Simulation summary

crystal  symmetry  case  theory  ΔE_f [eV per atom]  experiment
KCoSnO4  No. 10  -  r2SCAN+U  -1.7  -
LuAuO2  P63/mmc  -  r2SCAN+rVV10  -2.4  -
LuYF6  No. 174  -  DFT-HSE06  -4.3  -
Sr8Fe2Sb2O7  R-3m  -  DFT-r2SCAN  -2.2  -
FeCl3  No. 71  -  r2SCAN+U+rVV10  -1.0  FeCl3 (R-3): formation enthalpy -400 kJ/mol (298 K)
K2Mn2FeS4  No. 72  -  r2SCAN+rVV10  -1.2  -
CePO4  No. 121  -  r2SCAN+U  -3.3  CePO4 (monazite, P21/c): formation enthalpy -1942.6 kJ/mol (298 K)
Mn(NH3)S  No. 11  -  r2SCAN+rVV10  -0.6  -
LuAgSe2  No. 164  -  DFT-r2SCAN  -1.3  -
full-Heusler Mn2CrAl  -  -  BEEF-vdW  -0.2  -
NaTiH4  No. 125  -  DFT-r2SCAN  -0.2  -
LuCrO3  Pnma  -  DFT-r2SCAN  -3.2  -
Rb2MnSe4  I-42d  -  DFT-r2SCAN  -0.9  -
CoMn2F6  P2/m  -  r2SCAN+U  -2.7  -
Zr2Os3Si  P63/mmc  no spin  DFT-PBE  -0.5  -
Dy2O2IBr  No. 99  -  rev-vdW-DF2  -3.0  -